[DD-PBE0 on HSE06 geometries] aluminium nitride (AlN), sulfur–vacancy defect pair (S_N–Vac_Al), charge -1, spin 1/2, about C1 symmetry, nucleus: Al with 4 N at 1.87 to 1.89 Å, 1.87 Å from the atom with the most spin (remark: the isotropic part lacks core polarization): ²⁷Al isotropic hyperfine coupling constant = -29.7 MHz, ²⁷Al anisotropic hyperfine constant b (A∥ = a + 2b) = 1.06 MHz
[DD-PBE0 on HSE06 geometries] alpha-aluminium oxide, chlorine–zinc defect pair (Cl_O–Zn_Al), charge +1, spin 1/2, about C1 symmetry, nucleus: Al with 5 O at 1.78 to 2.03 Å and 1 Cl at 2.25 Å, 2.03 Å from the atom with the most spin (remark: the isotropic part lacks core polarization): ²⁷Al isotropic hyperfine coupling constant = -10.2 MHz, ²⁷Al anisotropic hyperfine constant b (A∥ = a + 2b) = 0.90 MHz